Simulation summary

* SrLaO2(O2) (Cm, no. 8), (100)-oriented surface, terminated by O over La and, on the other side, terminated by O over O, O and Sr: r2SCAN mean specific surface energy 0.84 J m-2, half the trace of the mean surface stress tensor (tensile positive) 0.2 N/m
* Mn3AlC (Pm-3m), (111) surface, ending in half a plane of C over Mn3Al: r2SCAN mean specific surface energy 2.04 J m-2, half the trace of the mean surface stress tensor (tensile positive) 1.3 N/m
* Li2PtSb(100) surface (F-43m, no. 216), terminated by LiPt over LiSb and, on the other side, terminated by LiSb over LiPt: r2SCAN mean specific surface energy 0.91 J m-2, half the trace of the mean surface stress tensor (tensile positive) 0.7 N/m
* Y2FeGaC(110) surface (P4/mmm, no. 123), terminated by 2 Y over FeGaC and, on the other side, terminated by FeGaC over 2 Y: r2SCAN mean specific surface energy 1.82 J m-2, half the trace of the mean surface stress tensor (tensile positive) 0.7 N/m
* Y5Mg4Pd(100) surface (P4/mmm, no. 123), terminated by 5 Y over Mg4Pd and, on the other side, terminated by Mg4Pd over 5 Y: r2SCAN mean specific surface energy 1.10 J m-2, half the trace of the mean surface stress tensor (tensile positive) 1.3 N/m
* MnCoAl2 (P4/mmm), (100) surface, ending in MnCo over 2 Al and, on the other side, ending in 2 Al over MnCo: r2SCAN mean specific surface energy 2.30 J m-2, half the trace of the mean surface stress tensor (tensile positive) 1.5 N/m
* Fe11Si (Cmmm), (001) surface, ending in Fe2Si over 3 Fe and, on the other side, ending in 3 Fe over 3 Fe and 3 Fe: r2SCAN mean specific surface energy 2.27 J m-2, half the trace of the mean surface stress tensor (tensile positive) 1.7 N/m
* HgTe(111) surface (F-43m, no. 216), terminated by Te over Hg and, on the other side, terminated by Hg over Te: r2SCAN+rVV10 mean specific surface energy 0.58 J m-2, half the trace of the mean surface stress tensor (tensile positive) -0.7 N/m
* Y4MgZn3(001) surface (Pmmm, no. 47), terminated by YZn over Y and, on the other side, terminated by Y over Zn: r2SCAN mean specific surface energy 1.15 J m-2, half the trace of the mean surface stress tensor (tensile positive) 1.0 N/m
* Y6Ag5Au(001) surface (Cmmm, no. 65), terminated by 3 Ag over 3 Y and, on the other side, terminated by 3 Y over Ag2Au: r2SCAN mean specific surface energy 1.27 J m-2, half the trace of the mean surface stress tensor (tensile positive) 0.8 N/m
* Mg2Ga(0001) surface (P-62c, no. 190), terminated by a half-occupied layer of Ga over 3 Mg and, on the other side, terminated by a half-occupied layer of Ga over Mg3Ga: r2SCAN mean specific surface energy 0.83 J m-2, half the trace of the mean surface stress tensor (tensile positive) 0.7 N/m
* MgHgSi2As4(110) surface (I-4, no. 82), terminated by As over HgSi and, on the other side, terminated by As over MgSi: r2SCAN mean specific surface energy 0.62 J m-2, unoccupied surface-state position below the conduction band edge 0.29 eV, half the trace of the mean surface stress tensor (tensile positive) 0.9 N/m
* YPt2In(0001) surface (P63/mmc, no. 194), terminated by Pt over In and, on the other side, terminated by Y over Pt: r2SCAN mean specific surface energy 1.38 J m-2, half the trace of the mean surface stress tensor (tensile positive) 0.3 N/m
* Hf3TiSb2(011) surface (Immm, no. 71), terminated by Sb over Ti and, on the other side, terminated by Hf over Hf and Hf: r2SCAN mean specific surface energy 1.68 J m-2, half the trace of the mean surface stress tensor (tensile positive) 2.1 N/m
* Ti3Mn2RuSi3(011) surface (Amm2, no. 38), terminated by Ti over Si and Ru and, on the other side, terminated by Ti over Si and Mn: r2SCAN mean specific surface energy 2.59 J m-2, half the trace of the mean surface stress tensor (tensile positive) 2.0 N/m
* Sc6FeTe2(11-20) surface (P-62m, no. 189), terminated by 2 Sc over FeTe2 and, on the other side, terminated by Sc over 2 Sc: r2SCAN mean specific surface energy 0.95 J m-2, half the trace of the mean surface stress tensor (tensile positive) 0.8 N/m
* delta-AuSn(10-11) surface (P63/mmc, no. 194), terminated by Au over Sn and, on the other side, terminated by Sn over Au: r2SCAN mean specific surface energy 0.67 J m-2, half the trace of the mean surface stress tensor (tensile positive) 0.5 N/m
* TmAuIn (P-62m), (11-21) surface, ending in AuIn over Tm and, on the other side, ending in 2 Au over 2 Tm: r2SCAN mean specific surface energy 1.12 J m-2, half the trace of the mean surface stress tensor (tensile positive) 1.4 N/m
* Tb4Fe3B6(100) surface (C2/m, no. 12), terminated by Tb over FeB2 and, on the other side, terminated by Fe over 2 B: r2SCAN mean specific surface energy 1.81 J m-2, half the trace of the mean surface stress tensor (tensile positive) 1.8 N/m
* La2NiPd3Ga2(10-10) surface (P3m1, no. 156), terminated by a half-occupied layer of Ga over LaNiPd and, on the other side, terminated by a half-occupied layer of Ga over LaPd2: r2SCAN mean specific surface energy 1.30 J m-2, half the trace of the mean surface stress tensor (tensile positive) 1.2 N/m
* Nb4AlC3 MAX phase(10-11) surface, terminated by Al (out of NbAl) over Nb (out of NbAl), Nb, C (out of NbC) and Nb and, on the other side, terminated by Nb (out of NbC) over Al (out of NbAl), C, Nb (out of NbAl) and Nb: r2SCAN mean specific surface energy 2.65 J m-2, half the trace of the mean surface stress tensor (tensile positive) 1.6 N/m
* Ti2ZnGa3 (Cmmm), (001) surface, ending in ZnGa2 over Ti2Ga and, on the other side, ending in Ti2Ga over ZnGa2: r2SCAN mean specific surface energy 1.88 J m-2, half the trace of the mean surface stress tensor (tensile positive) 1.8 N/m
* Y5MgCu4(100) surface (P4/mmm, no. 123), terminated by Cu (out of MgCu4) over 5 Y and, on the other side, terminated by MgCu3 (out of MgCu4) over 5 Y: r2SCAN mean specific surface energy 1.40 J m-2, half the trace of the mean surface stress tensor (tensile positive) 0.7 N/m
* CaWB3(10-1) surface (P21/m, no. 11), terminated by WB over B and, on the other side, terminated by B over Ca: r2SCAN mean specific surface energy 2.01 J m-2, half the trace of the mean surface stress tensor (tensile positive) 0.3 N/m